First-principles data

Q: What does ωB97X-D3(BJ) give for the gas-phase protolysis MoF6 + CH3SH → Mo(CH3S)F5 + HF?
A: The ΔS‡ (298 K, 1 bar, singlet path, vs. separated reactants) is -165.6 J/(mol K) and the ΔZPVE from the separated reactants to the singlet TS is 0.7 kJ/mol.

Q: What does ωB97X-D3(BJ) give for the gas-phase protolysis Cu(dmap)2 + CH3CH(CH3)OH → Cu(CH3CH(CH3)O)(dmap) + Hdmap (Hdmap: 1-dimethylamino-2-propanol, dmap: 1-dimethylamino-2-propoxide)?
A: The entropy change from separated reactants to the transition state on the doublet potential energy surface at 298 K and 1 bar is -198.9 J/(mol K) and the vibrational zero-point component of Δ‡H on the doublet PES referenced to the separated reactants is -2.5 kJ/mol.

Task: estimate the ωB97X-D3(BJ) result for the gas-phase protolysis Al(CH3)Cl2 + HCl → AlCl3 + CH4.
Answer: ΔS‡ (298 K, 1 bar, singlet path, vs. separated reactants) -147.5 J/(mol K) and ΔZPVE from the separated reactants to the singlet TS 0.9 kJ/mol

Task: estimate the ωB97X-D3(BJ) result for the gas-phase ligand-exchange reaction GeH<sub>3</sub>Cl + AlH<sub>3</sub> → GeH<sub>4</sub> + AlH<sub>2</sub>Cl.
Answer: ΔS‡ (298 K, 1 bar, singlet path, vs. separated reactants) -132.6 J/(mol K) and ΔZPVE from the separated reactants to the singlet TS 8.7 kJ/mol

Task: estimate the ωB97X-D3(BJ) result for the gas-phase proton-transfer reaction MoBr<sub>4</sub> + H<sub>2</sub>O<sub>2</sub> → Mo(OOH)Br<sub>3</sub> + HBr.
Answer: entropy of activation at 298 K and 1 bar relative to the separated reactants on the triplet path -162.6 J/(mol K) and zero-point component of ΔH‡ for the S = 1 pathway vs. separated reactants -7.7 kJ/mol

Task: estimate the ωB97X-D3(BJ) result for the gas-phase proton-transfer reaction SiHCl<sub>3</sub> + CH<sub>3</sub>SH → SiCl<sub>3</sub>SCH<sub>3</sub> + H<sub>2</sub>.
Answer: ΔS‡ (298 K, 1 bar, singlet path, vs. separated reactants) -157.4 J/(mol K) and ΔZPVE from the separated reactants to the singlet TS -3.7 kJ/mol

Task: estimate the PBE0-D3(BJ) result for the gas-phase reaction GeH3(OSiMe3) → GeH2 + SiMe3(OH) (remark: not checked against measurements).
Answer: single-step entropy of the transition state relative to the reactants at 298 K and 1 bar -1 J/(mol K)

Task: estimate the ωB97X-D3(BJ) (ωB97X-V for some structures) result for the gas-phase insertion reaction of SiF<sub>2</sub> with RuOF<sub>4</sub> giving RuO(SiF<sub>3</sub>)F<sub>3</sub>.
Answer: ΔS‡ (298 K, 1 bar, singlet path, vs. separated reactants) -153.4 J/(mol K) and ΔZPVE from the separated reactants to the singlet TS 1.9 kJ/mol

Task: estimate the ωB97X-D3(BJ) result for the gas-phase protolysis TaH3Cp2 + CH3CH2OH → TaH3(CH3CH2O)Cp + CpH.
Answer: ΔS‡ (298 K, 1 bar, singlet path, vs. separated reactants) -157.2 J/(mol K) and ΔZPVE from the separated reactants to the singlet TS -10.5 kJ/mol

Task: estimate the ωB97X-D3(BJ) result for the gas-phase ligand exchange InH2F + SiH4 → InH3 + SiH3F.
Answer: ΔS‡ (298 K, 1 bar, singlet path, vs. separated reactants) -135.5 J/(mol K) and ΔZPVE from the separated reactants to the singlet TS 7.7 kJ/mol

Task: estimate the ωB97X-D3(BJ) result for the gas-phase ligand-exchange reaction MoO(CH<sub>3</sub>)<sub>3</sub>Cl + Al(CH<sub>3</sub>)<sub>3</sub> → MoO(CH<sub>3</sub>)<sub>4</sub> + Al(CH<sub>3</sub>)<sub>2</sub>Cl.
Answer: ΔS‡ (298 K, 1 bar, singlet path, vs. separated reactants) -192.7 J/(mol K) and ΔZPVE from the separated reactants to the singlet TS 7.7 kJ/mol

Q: What does ωB97X-D3(BJ) give for the vapor-phase conversion of IrCl3 and N2O to IrOCl3 and N2 via oxygen transfer?
A: The entropy of activation at 298 K and 1 bar relative to the separated reactants on the triplet path is -139.6 J/(mol K) and the zero-point component of ΔH‡ for the S = 1 pathway vs. separated reactants is -4.6 kJ/mol.

Q: What does ωB97X-D3(BJ) give for the gas-phase protolysis SiH(N(CH3)2)3 + HCOOH → Si(N(CH3)2)3(OCHO) + H2?
A: The ΔS‡ (298 K, 1 bar, singlet path, vs. separated reactants) is -191.0 J/(mol K) and the ΔZPVE from the separated reactants to the singlet TS is 1.0 kJ/mol.

Task: estimate the ωB97X-D3(BJ) result for the gas-phase abstraction Si(CH3)3(N(CH3)2) + NH2 → Si(CH2)(CH3)2(N(CH3)2) + NH3.
Answer: entropy change from separated reactants to the transition state on the doublet potential energy surface at 298 K and 1 bar -141.1 J/(mol K) and vibrational zero-point component of Δ‡H on the doublet PES referenced to the separated reactants -2.0 kJ/mol

Task: estimate the ωB97X-D3(BJ) result for the gas-phase proton-transfer reaction SiCl(CH<sub>3</sub>)<sub>3</sub> + PH<sub>3</sub> → CH<sub>3</sub>SiCl(CH<sub>3</sub>)PH<sub>2</sub> + CH<sub>4</sub>.
Answer: ΔS‡ (298 K, 1 bar, singlet path, vs. separated reactants) -150.1 J/(mol K) and ΔZPVE from the separated reactants to the singlet TS 3.0 kJ/mol

Task: estimate the PBE0-D3(BJ) result for the gas-phase reaction SiH3Ph → SiH2 + C6H6 (remark: not checked against measurements).
Answer: single-step entropy of the transition state relative to the reactants at 298 K and 1 bar -3 J/(mol K)

Q: What does ωB97X-D3(BJ) give for the reaction of Ru(cymene)(chd) with CH<sub>3</sub> in the gas phase to form Ru(cyclo[C(CH(CH<sub>2</sub>)(CH<sub>3</sub>))CHCHC(CH<sub>3</sub>)CHCH])(chd) + CH<sub>4</sub> (chd: 1,3-cyclohexadiene, cymene: p-cymene)?
A: The entropy change from separated reactants to the transition state on the doublet potential energy surface at 298 K and 1 bar is -130.9 J/(mol K) and the vibrational zero-point component of Δ‡H on the doublet PES referenced to the separated reactants is -4.0 kJ/mol.

Q: What does ωB97X-D3(BJ) give for the vapor-phase conversion of Zn(C<sub>2</sub>H<sub>5</sub>)<sub>2</sub> to Zn((CH<sub>3</sub>)<sub>3</sub>CNH)(C<sub>2</sub>H<sub>5</sub>) by protonolysis with (CH<sub>3</sub>)<sub>3</sub>CNH<sub>2</sub> (byproduct C<sub>2</sub>H<sub>6</sub>)?
A: The ΔS‡ (298 K, 1 bar, singlet path, vs. separated reactants) is -173.3 J/(mol K) and the ΔZPVE from the separated reactants to the singlet TS is -10.6 kJ/mol.

Q: What does ωB97X-D3(BJ) give for the gas-phase protolysis MgCp2 + CH3OH → Mg(CH3O)Cp + CpH?
A: The ΔS‡ (298 K, 1 bar, singlet path, vs. separated reactants) is -142.1 J/(mol K) and the ΔZPVE from the separated reactants to the singlet TS is -8.7 kJ/mol.

Q: What does ωB97X-D3(BJ) give for the gas-phase addition Mo((CH3)3CN)2(N(CH3)2)2 + CH3OH → Mo((CH3)3CNH)((CH3)3CN)(N(CH3)2)2(CH3O)?
A: The ΔS‡ (298 K, 1 bar, singlet path, vs. separated reactants) is -201.3 J/(mol K) and the ΔZPVE from the separated reactants to the singlet TS is -2.4 kJ/mol.

Q: What does ωB97X-D3(BJ) give for the vapor-phase conversion of IrCl3 to Ir(N(CH3)2)Cl2 by protonolysis with HN(CH3)2 (byproduct HCl)?
A: The entropy of activation at 298 K and 1 bar relative to the separated reactants on the triplet path is -167.9 J/(mol K) and the zero-point component of ΔH‡ for the S = 1 pathway vs. separated reactants is -10.2 kJ/mol.

Q: What does ωB97X-D3(BJ) give for the gas-phase ligand-exchange reaction IrH<sub>3</sub>F<sub>3</sub> + AlH<sub>3</sub> → IrH<sub>4</sub>F<sub>2</sub> + AlH<sub>2</sub>F (remark: a species has a lower, rearranged form; a species is a high-lying quartet, not what would really form)?
A: The ΔS‡ at 298 K and 1 bar, quartet path, relative to separated reactants is -144.1 J/(mol K) and the ΔZPE‡ (quartet path, from separated reactants) is 0.0 kJ/mol.

Task: estimate the ωB97X-D3(BJ) (ωB97X-V for some structures) result for the gas-phase silylation MoBr4 + SiHCl3 → Mo(SiCl3)Br3 + HBr.
Answer: entropy of activation at 298 K and 1 bar relative to the separated reactants on the triplet path -158.1 J/(mol K) and zero-point component of ΔH‡ for the S = 1 pathway vs. separated reactants -7.9 kJ/mol

Task: estimate the ωB97X-D3(BJ) result for the gas-phase abstraction Ti(N(CH3)2)2Cl2 + CH3 → Ti(N(CH3)2)2Cl + CH3Cl.
Answer: entropy change from separated reactants to the transition state on the doublet potential energy surface at 298 K and 1 bar -139.1 J/(mol K) and vibrational zero-point component of Δ‡H on the doublet PES referenced to the separated reactants 10.7 kJ/mol